DFT results

Cl$_{6}$Mg$_{4}$S$_{5}$ (space group P$\bar{1}$, triclinic) was studied in r2SCAN, where its volume per atom equals 27 Å³ per atom.
GaIn$_{3}$Ni$_{4}$Ta$_{4}$ (space group P$\bar{4}$3m, cubic) was studied in PBEsol, where its E$_{form}$ equals -0.1 eV atom⁻¹.